Computed values

| Compound | Space group | Theory | ⟨q_Bader⟩(Pd) [e] | ⟨q_Bader⟩(Ag) [e] | ⟨q_Bader⟩(Au) [e] |
|---|---|---|---|---|---|
| AgAu2Pd | Fm-3m | DFT-r2SCAN | 0.05 | 0.29 | -0.17 |